Ir4Pt2Al3Co3 in I4/mmm
functional: r2SCAN-L
remark: doubtful: it includes the strain energy of another functional's geometry
mixing energy relative to Ir2PtAl3 and Ir2PtCo3 in the P4/mmm structure: 13.42 meV atom⁻¹